CaAlPO (Pmc2_1) | r2SCAN | effective mass of the hole polaron 1.7 m_e
Ce2Ni3Os (R-3m), 189Os Mössbauer spectrum | r2SCAN | Os quadrupole coupling constant -23.84 mm/s | electric field gradient Vzz at Os -33.5 ×10²¹ V/m² | asymmetry parameter of the electric field gradient at Os 0.00